Computed values

LiNaTa2Se6 [Amm2, #38] / r²SCAN / a-axis length: 8.045 Å / lattice parameter b: 7.416 Å / length of lattice vector c: 11.58 Å / ρ_calc: 4.161 g/cm3 / nearest-neighbor distance averaged over all atoms: 2.467 Å / mean Ta–neighbor distance (4 nearest neighbors): 2.411 Å